Compound  Symmetry  Theory  Mean bond length between the Zr site and its 4 nearest neighbours [Å]
ZrSiO4  C2, #5  PBE  1.958
hafnium zirconium oxide HfZr2O6  C2, #5  PBEsol  1.956
ZrSiN2O  Cc, #9  r2SCAN  2.078